When the reaction O-WF5* + H2O2 → O-WF4(OOH)* + HF (co-reactant's ligand exchange; following O-H* + WF6 → O-WF5* + HF; the grafted W is bonded to one O of the surface) on α-cristobalite SiO2(101) with single silanols (one OH per surface Si) at 4.9 per nm² (1.63 nm² simulation cell) is calculated with HSE06-D3(BJ)//r2SCAN+rVV10 (remark: r2SCAN+rVV10 missed its lab check on barriers; a lower path may exist), the Ea from the adsorbed state is 1.05 eV, the ETS − E(separated reactants) is 0.32 eV, the reverse activation energy from the adsorbed products is 0.03 eV and the overall activation energy, largest rise from any state to a later one, with desorption included is 1.05 eV.
We ran PBE0-D3(BJ) on r2SCAN+rVV10 geometries on the reaction Si-O + H2 → Si-H + H-O of one molecule with one Si-O bond in organosilicate glass (SiCOH) with CH3/Si = 2/3 (Si27C18O45H54 model) (bond with min. ETS among those tested) (remark: barely checked against measurements; the glass is a bond-switching model; probably about 0.2 eV too low, to judge by coupled cluster on molecules) and found that its ETS − E(lowest state of the molecule beside the bond) is 2.33 eV.
We ran optB88-vdW//r2SCAN+rVV10 on the reaction SiH3(NSi2H6) → SiH3* + NSi2H6* on bare W(110) surface (1.13 nm² periodic slab model) (remark: r2SCAN+rVV10 missed its lab check on barriers) and found that its activation barrier relative to the adsorbed state is 0.52 eV and its energy of the transition state with respect to the separated reactants is -4.84 eV.
When the etch step CH3F(g) → CH2 (on 3 W) + F (on 1 W) + H (on 3 W) (CH3F breaking its C-F bond) on bare WC(0001), ending in W (in-plane supercell area: 0.88 nm2) is calculated with RPBE//r2SCAN+rVV10 (remark: not checked against measurements; the saddle may be that of another motion), the Ea from the adsorbed state is 1.02 eV, the ETS − E_separated reactants is 1.13 eV, the reverse barrier is 2.89 eV and the overall activation barrier (maximum energy increase from any state to a subsequent one) is 1.13 eV.
We ran rev-vdW-DF2//r2SCAN+rVV10 on the etch step (*Si)3Si• + CF3I(g) → (*Si)3SiI + CF3(g) (the dangling bond taking I from CF3I) on H-covered Si(111) with one adatom bound to each topmost Si (lateral cell size: 1.15 nm²) (remark: r2SCAN+rVV10 missed its lab check on barriers; a barrierless path may exist; semilocal DFT tends to lower or remove radicals' barriers) and found that its Ea (from the adsorbed state) is 0.20 eV, its energy of the transition state with respect to the infinitely separated reactants is -0.14 eV, its reverse activation energy relative to the adsorbed products is 0.64 eV and its overall activation energy (maximum energy rise from any state to any later state, desorption included) is 0.20 eV.
We ran r2SCAN+rVV10 on the reaction Si(nPr)(OMe)3 → C6H15O3Si* + H* (by C-H scission; Si(nPr)(OMe)3 = trimethoxy(propyl)silane) on clean C54-TiSi2(001) surface (1.57 nm² periodic slab model) (remark: this method missed its lab check on barriers; a lower, reacted state exists; includes a rearrangement of the surface; the slab has a lower form) and found that its activation barrier relative to the adsorbed state is 1.30 eV.
We ran HSE06-D3(BJ)//r2SCAN+rVV10 on the reaction SiMe2(nBu)(NMe2) → SiMe2(nBu)* + NMe2* (SiMe2(nBu)(NMe2) = butyl(dimethylamino)dimethylsilane) on a-HfO2 slab with 6.7 surface OH per nm² (1.19 nm² periodic slab model) (remark: r2SCAN+rVV10 missed its lab check on barriers; a lower path may exist; crowded by its periodic images; one patch of a glass that a learned potential made) and found that its activation barrier relative to the adsorbed state is 1.76 eV.
We ran HSE06-D3(BJ)//r2SCAN+rVV10 with a ωB97M-V cluster correction on the reaction CH3* + H* → CH4(g) (recombinative desorption) at two neighbouring atoms of a step's edge (Ge-CH3 and Ge-H) on otherwise hydrogen-terminated Si(001) 2x1 surface with non-rebonded SB-type steps (4.73 nm² simulation cell) (remark: r2SCAN+rVV10 missed its lab check on barriers; a spin crossing wasn't calculated; a state with two lone dangling bonds may have a lower, spin-polarized form) and found that its activation energy is 2.82 eV.
When the ligand transfer F* + SiCl4 → Cl* + SiFCl3, which hands Cl to a top Zn atom (originally bonded to 4 F and 1 O; already with 1 Cl in place of as many F) on (10-10) surface of fluorinated wurtzite-type ZnO, 11.9 F atoms/nm² (in-plane supercell area: 1.34 nm2) is calculated with rev-vdW-DF2//r2SCAN+rVV10 (remark: r2SCAN+rVV10 missed its lab check on barriers; the surface is metastable, as it has a lower form), the Ea from the adsorbed state is 0.58 eV, the ETS − E_separated reactants is 0.21 eV, the reverse activation energy from the adsorbed products is 1.46 eV and the overall energy barrier, desorption included (largest energy rise from any state to any later state) is 0.58 eV.
When the reaction Si-O + HF → Si-F + H-O of one molecule with one Si-O bond in glassy Hf2Si2O5N2 (at one 1.59 Å bond picked as typical, with the attacked Si bonded to 2 O and 2 N, and the leaving O to 1 Si and 1 Hf at an angle of 171° to the bond) is calculated with rev-vdW-DF2 on r2SCAN+rVV10 geometries (remark: barely checked against measurements; a learned potential made the glass; other bonds change too; probably about 0.2 eV too low, to judge by coupled cluster on molecules; the search is unsure in glasses with a metal; includes the molecule's move from another atom, where it may react more easily; the attacked bond doesn't fully break), the ETS − E(lowest state of the molecule beside the bond) is 1.42 eV.
We ran r2SCAN+rVV10 on the reaction Si2H6(g) → Si2H5* + H* (dissociative adsorption) at the two atoms of one dimer (bare Si and bare Si) on clean Si(001)-2×1, with one P atom in the nearest like top site that isn't bonded to the site (2.36 nm² cell) (remark: this method missed its lab check on barriers) and found that its Ea from the adsorbed state is 0.23 eV, its ETS − E(separated reactants) is -0.41 eV, its reverse barrier is 2.19 eV and its effective energy barrier (largest climb from any state to any later state on the path) is 0.23 eV.
We ran optB88-vdW//r2SCAN+rVV10 on the reaction [C6H6N]* + Ru(dmbd)(CO)3 → [C6H6N]Ru(dmbd)(CO)2* + CO (Ru(dmbd)(CO)3 = tricarbonyl(2,3-dimethylbutadiene)ruthenium) at a full inhibitor layer of aniline (bound by aniline → C6H6N* + ½ H2; 4.5 per nm²) on bare TiN(100) surface (1.78 nm² periodic slab model) (remark: not checked against measurements; from a constrained structure, not a true saddle; its electronic state is in doubt) and found that its activation barrier relative to the adsorbed state is 4.88 eV.